| compound | space group | case | theory | substitution energy E_sub [eV] |
|---|---|---|---|---|
| Nb5Se4 | I4/m | Y substituting for Nb (7-fold site), 1 in 15 | GGA-PBEsol | -0.9 |
| SnZrSe4 | No. 82 | Sb atom occupying a Sn lattice site, 1/5 substitution | r²SCAN | 1.2 |